Calculations on the gas-phase EI fragmentation e⁻ + GaCl2{N(SiMe3)2} → GaCl2⁺ + •N(SiMe3)2 + 2 e⁻ (hmds: bis(trimethylsilyl)amido) with ωB97M-V//ωB97X-D3(BJ) (remark: not checked against measurements) yield a thermochemical threshold energy at 0 K of 12.07 eV.
With r²SCAN+rVV10, we obtain for the reaction SiH4 → SiH3* + H* (dissociative adsorption) on adsorbate-free Pt(111) (A = 1.07 nm² per surface cell) (remark: not checked against measurements; its electronic state is in doubt) a reaction energy (from the separated reactants to the product, at the best site found) of -1.98 eV.
Calculations on the reaction GaCH3(g) + H* → GaH(CH3)* (insertion in a surface bond) at a surface N atom on H-passivated AlN(000-1) (H coverage of 3/4 monolayer, surface supercell of 1.00 nm²) with ωB97M-V//r²SCAN+rVV10 (remark: not checked against measurements) yield an adsorption energy before reaction (negative if bound) of -1.17 eV and a reaction energy (from the separated reactants to the product) of -1.42 eV.
With LAK with a full core hole on r²SCAN geometries, we obtain for an O atom (neighbours Zn at 1.93 Å (which has 5 O), Ga at 1.94 Å (3 O), Zn at 2.10 Å (4 O), Zn at 2.10 Å (4 O); 3.27 Å from the defect) at an O vacancy (charge 0; the missing O was bonded to 2 Ga and 2 Zn; nearest metals Zn at 1.5 Å, Ga at 1.5 Å, Zn at 2.3 Å, Ga at 2.3 Å and Ga at 3.5 Å) in a-InGaZnO (In:Ga:Zn = 1:3:2) (1 eV smearing, energy calibration from the experimental ZnO peak position) (remark: not checked against measurements; a learned potential made the glass) a peak cross-section of the O K-edge absorption (1st of 2 peaks) of 1.07 Mb and a peak cross-section of the O K-edge absorption (2nd of 2 peaks) of 0.53 Mb.
With HSE06 on r²SCAN+rVV10 geometries, we obtain for Zn and Sn co-doped wurtzite AlN (4.17% and 4.17% of cation sites, respectively) (stress-free, single Al44Zn2Sn2N48 special quasirandom structure, collective polarization reversal through the hexagonal-BN-like intermediate) a calculated band gap (at the transition state) of 4.0 eV.
Calculations on HCOOH* → CHOH* + O* on acac-precovered Ir(111) (1.9 acac/nm²) (1.61 nm² cell, acac: acetylacetonate) with rev-vdW-DF2 (remark: this method missed its lab check on clean surfaces' barriers; any barrier to entering the layer is left out) yield an energy of the transition state relative to the gas-phase reactant of 0.16 eV.
Calculations on an ordered monolayer of the aminosilane C15H35NOSi (O-H* + R-SiMe2(NMe2) → O-SiMe2R* + HNMe2, R = 11-hydroxyundecyl) on 4H-SiC(0001), with one OH on each top Si atom (2.04 molecules per nm², 1 per cell) with r²SCAN+rVV10 on rev-vdW-DF2 geometries (remark: not checked against measurements; on the hexagonally stacked one of this polytype's two terraces; the reference surface relaxed to a lower form) yield a reaction energy per molecule (from the uncoated surface and the gas, negative if favourable) of -1.03 eV.
Calculations on the reaction SiH2(NEt2)2 → SiH2(NEt2)* + NEt2* (dissociative adsorption) on bare α-Al2O3(0001) (in-plane supercell area of 1.37 nm²) with HSE06-D3(BJ)//r²SCAN+rVV10 (remark: the saddle may be that of another motion) yield a calculated gap of the thin slab with its surface states (at the transition state) of 3.44 eV.
With rev-vdW-DF2, we obtain for the band of the bend of OH bonded to Hf and Ti (one mode per cell) at the reacting site after the step Hf-O-H* + TiCl4 → Hf-O-TiCl3* + HCl (earlier: HfCl4 binds at O-H and loses Cl as HCl, then H2O replaces the grafted group's Cl with OH, releasing HCl (three times)) on (101) surface of α-cristobalite SiO2 with 4.9 Q³ silanols/nm² (in-plane cell area of 1.6 nm²) (remark: such values missed their lab check in r2SCAN+rVV10; the product may have lower forms) a harmonic wavenumber of 744 cm-1.
With r²SCAN-D4/SMD//B3LYP-D4, we obtain for the aqueous oxidation of the Si-H bond of Si(GeH3)3-H (a cluster model of SiGe) by ClO⁻ (3 further explicit waters, etchant at 1 mol/L, multistep oxidation) (remark: this method missed its lab check; the change with temperature is unreliable; only the oxidant's O transfer was searched, and its Cl transfer may be much faster) a log10 of the Eyring rate per bond in s⁻¹ (80 °C, 1 mol/L of etchant) of 3.8.
Calculations on He bound to the Ni vacancy in NiAl (Pm-3m) (He with 8 Al and 6 Ni neighbors, including vacancy formation, chemical potentials from gaseous He and pure Ni) with PBEsol on rescaled r²SCAN geometries (remark: not checked against measurements) yield a solution energy (without zero-point energy) of 2.87 eV and a solution energy (with zero-point energy from r2SCAN) of 2.96 eV.
Calculations on near-interfacial In_i defect in an a-Al2O3/a-InGaZn4O7 stack (0.7 Å from interface 2 in a-InGaZn4O7, bonded to 5 O for q = +3 and to 5 O for q = +1) with r²SCAN (remark: one site in one model; one charge is only metastable; the glass itself may hold the carrier; includes a wider rearrangement of the stack; the defect moves or rebonds away from this site; not converged with the cell's size; the same calculation in HSE06 missed its lab check) yield a transition level above valence band of amorphous InGaZn4O7 (+3/+1) of 1.87 eV.
Calculations on the aqueous cleavage of the Hf-O bond of Hf(OH)3-OHf(OH)3 (a cluster model of HfO2) by HF (1 further explicit water, etchant at 1 mol/L, a path on which the metal first binds the new group) with PBE0-D3(BJ)/SMD//B3LYP-D4 (remark: this method missed its lab check; the change with temperature is unreliable; the metal has fewer neighbors than in many solids, so may react far more easily than its film; the metal may hold too few waters; ωB97M-V's barriers on metals are below measured ones; forms with a further bridge, which can be much lower, were left out) yield a log10 of the Eyring rate per bond in s⁻¹ (80 °C, 1 mol/L of etchant) of 3.6.
With r²SCAN + T-matrix and Boltzmann transport, we obtain for interstitial Au in cubic InP (F-43m) (defects of charge +1 at 1 × 10²⁰ cm⁻³, no scattering by free electrons or holes) (remark: this method missed its lab check on dopants that give free carriers; the defect's scattering is probably a little low) a mean phonon-defect scattering rate (0.5 THz) of 0.35 ns⁻¹, a mean phonon-defect scattering rate (1 THz) of 190 ns⁻¹, a mean phonon-defect scattering rate (1.5 THz) of 74 ns⁻¹, a mean phonon-defect scattering rate (2 THz) of 76 ns⁻¹ and a mean phonon-defect scattering rate (3 THz) of 85 ns⁻¹.
With RPBE//rev-vdW-DF2, we obtain for RuHCl3 adsorbed on Al/Ru-terminated RuAl(110) (remark: the same calculation in rev-vdW-DF2 missed its lab check) a formation energy (against Ru(s), HCl(g) and H2(g)) of -1.73 eV.
With r²SCAN, we obtain for an O atom (bonded to 1 In and 3 Zn; 2.79 Å from the defect) at interstitial H (charge +1; as a hydroxyl; nearest metals Zn at 2.4 Å, Zn at 2.4 Å, Zn at 2.6 Å, Zn at 2.6 Å and In at 2.6 Å) in amorphous ternary oxide containing indium and zinc in a mole ratio of 1 to 3 (remark: such values missed their lab check; a learned potential made the glass) a quadrupole coupling C_Q of ¹⁷O of -1.62 MHz and a field-gradient asymmetry η of 0.31.
Calculations on a Sc-on-Mg substitution adjacent to a B-on-Mg substitution in rock-salt MgO (charge +1, Cs symmetry, local vibrational mode: the highest of 3) with r²SCAN yield a share of the mode's kinetic energy (on the defect's B) of 0.67, a share of the mode's kinetic energy (on an O 1.54 Å from the defect's B, the higher in share of 2 such) of 0.11, a share of the mode's kinetic energy (on an O 1.54 Å from the defect's B, the lower in share of 2 such) of 0.08, a share of the mode's kinetic energy (on an O 1.55 Å from the defect's B) of 0.04 and an angle of the motion from a ⟨110⟩ direction (for the defect's B) of 18 degrees.
With r²SCAN, we obtain for interstitial Ni in TiSi2 (Cmcm) a Bader charge of Ni of -1.84 e, a magnetic moment of Ni of 0 μB, a relaxation volume of 13.8 Å³ and a shortest Ni-Si distance of 2.12 Å.
With DD-r²SCAN, we obtain for a vacancy of Hf next to interstitial H in monoclinic HfO2 (P21/c) (net spin 1 μB at charge 0 and 0 μB at charge -1) (remark: such values missed their lab check) a vertical emission energy if radiative (electron capture at charge 0) of 2.77 eV and a vertical photoionization energy (electron release from charge -1) of 5.92 eV.
Calculations on interstitial Ti in diamond-cubic Ge (Fd-3m) (in the +2 charge state with spin 1, roughly C_3v point symmetry, at the measured lattice) with PBEsol on HSE06 geometries yield a net spin on all the Ge atoms of 0.78 electrons and a net spin on all the Ti atoms of 1.22 electrons.
With r²SCAN+rVV10, we obtain for bare ZrO2(001) (monoclinic, rearranged, 5.6 O replaced per nm², 2 F added per O removed) (surface area of 1.07 nm² per cell) a mean Bader charge (added F bonded to 2 Zr) of -0.75 e and a mean F-Zr bond length (added F bonded to 2 Zr) of 2.111 Å.
With r²SCAN+rVV10, we obtain for the band of the Ge-H stretch of GeH bonded to three Si (one mode per cell) at the reacting site before the step O-H* + HfCl4 → O-HfCl3* + HCl on Si0.5Ge0.5(100), with OH on each dimer's Si and H on its Ge, on alternate sides of the row (1.2 nm² cell) (remark: one random arrangement of the alloy) a harmonic wavenumber of 2040 cm-1, an anharmonic wavenumber (Morse estimate) of 1958 cm-1 and a harmonic wavenumber with D in place of H of 1452 cm-1.
Calculations on an O atom (bonded to 3 In and 1 Ga; 3.83 Å from the defect) at interstitial H (charge -1; as H on metal; nearest metals In at 1.9 Å, In at 2.0 Å, Ga at 3.0 Å, Ga at 3.2 Å and In at 3.4 Å) in a-InGaZnO (In:Ga:Zn = 2:3:1) with LAK on r²SCAN geometries (remark: such values missed their lab check; a learned potential made the glass; the structure isn't a minimum in HSE06; usually not the lowest form at this charge) yield a quadrupole coupling C_Q of ¹⁷O of 2.55 MHz.
With optB88-vdW//rev-vdW-DF2, we obtain for AlHBr2(ads) → AlBr2(ads) + H(ads) on Al-terminated D023-ZrAl3(110) (remark: this method puts whole depositions too far uphill) a reaction energy (each species adsorbed separately) of 0.17 eV.
With LAK on r²SCAN geometries, we obtain for an O atom (bonded to 4 In; 3.84 Å from the defect) at an O vacancy holding one H (charge -1; as H on metal; the missing O was bonded to 4 In; nearest metals In at 1.9 Å, In at 2.0 Å, In at 2.3 Å, In at 2.9 Å and Zn at 3.7 Å) in amorphous ternary oxide containing indium and zinc in a mole ratio of 5 to 1 (remark: such values missed their lab check; a learned potential made the glass; it may ionize in a larger cell; metals trap two of the electrons, and in HSE06 such forms are almost never as stable as charge +1) a quadrupole coupling C_Q of ¹⁷O of -1.30 MHz.
Calculations on gaseous BH3(NCMe) (name: (acetonitrile)trihydridoboron) with binary-encounter-Bethe (BEB) theory on G0W0 levels//ωB97X-D3(BJ) (remark: not checked against measurements) yield an electron-impact ionization rate coefficient (Maxwellian electrons, kT = 2 eV) of 2.3e-16 m³/s, an electron-impact ionization rate coefficient (Maxwellian electrons, kT = 3 eV) of 1.9e-15 m³/s, an electron-impact ionization rate coefficient (Maxwellian electrons, kT = 5 eV) of 1.3e-14 m³/s and an electron-impact ionization rate coefficient (Maxwellian electrons, kT = 10 eV) of 6.7e-14 m³/s.
Calculations on gaseous HfCl4(AsH3) (name: (arsine)tetrachlorohafnium) with binary-encounter-Bethe (BEB) theory on G0W0 levels//ωB97X-D3(BJ) (remark: not checked against measurements) yield a total electron-impact ionization cross section at 100 eV of 21.7 Å², a total electron-impact ionization cross section at 200 eV of 16.5 Å², a total electron-impact ionization cross section at 500 eV of 9.40 Å² and a total electron-impact ionization cross section at 1000 eV of 5.62 Å².
With r²SCAN+rVV10, we obtain for the reaction Al-O + NH3 → Al-NH2 + H-O of one molecule with one Al-O bond in amorphous phase of Al3O3N (one representative 1.77 Å bond, attacked Al coordinated by 3 O and 1 N, leaving O by 3 Al at 112° and 114° to that bond) (remark: a learned potential made the glass; other bonds change too; the attacked bond doesn't fully break) a zero-point correction to the reaction energy (from the free gas and the empty glass) of 0.15 eV.
With rev-vdW-DF2, we obtain for the reaction Ni(CH2CHCH2)(Cp)* → Ni(cyclo[CCHCHCHCH])(CH2CHCH2)* + H* on Ni-terminated δ-Ni2Si(100) (axes b < a < c) (remark: this method missed its lab check; an adsorbate's ring lies on the surface, and has nearly left its metal; close to its periodic image, so may depend on the cell's size; the barrier may be too low, as DFT didn't follow the whole path) an activation barrier from the adsorbed reactant of 1.43 eV.
With PBEsol ΔSCF on r²SCAN+rVV10 geometries, we obtain for an N atom (bonded to H, C and Si, and to Si of the surface; donating an H bond to N; N-C 1.56 Å, N-Si 1.93 Å, N-surface Si 1.86 Å) of intact adsorbed SiH2(NHtBu)2 on adsorbate-free β-Si3N4(0001) (surface concentration Γ = 0.67 nm⁻²) (remark: not checked against measurements; the surface is metastable, as it has a lower form; partly dissociated, with a bond stretched by over 18%; at best metastable, as a reacted form is lower) a core-level N 1s binding-energy shift (relative to N bonded to H, C and Si in gaseous SiH2(NHtBu)2) of 1.13 eV.
With ωB97X-D3(BJ), we obtain for the gas-phase formation of WF2I4 and HF from WF3I3 and HI by protonolysis a W-F distance (reacting bond in the first reactant) of 1.84 Å, a W-F Mayer bond order (reacting bond in the first reactant) of 1.09, a Hirshfeld charge on the W in the first reactant of 0.61 e, a H-I distance (reacting bond in the second reactant) of 1.61 Å and a H-I Mayer bond order (reacting bond in the second reactant) of 0.99.
Calculations on F transport along the Σ11 (113)/[1-10] symmetric tilt grain boundary in face-centred cubic Rh with r²SCAN (remark: this method missed its lab check) yield an energy of the substitutional F above the most stable state of F there of 0.00 eV, an energy of the pair of substitutional F and a vacancy on Rh sites above the most stable state of F there of 0.85 eV and an energy of the interstitial F above the most stable state of F there of 1.22 eV.